DFT results

With PBEsol, we obtain for off-center Cl on Pt's site in platinum monosilicide in Pnma (remark: not checked against measurements; the crystal distorts easily, so it may depend on the cell) a formation energy relative to that of Cl's most stable site (extreme Pt-rich limit, where a native defect costs no energy) of 1.27 eV and a formation energy relative to that of Cl's most stable site (chemical potentials midway between their two extremes) of 0.31 eV.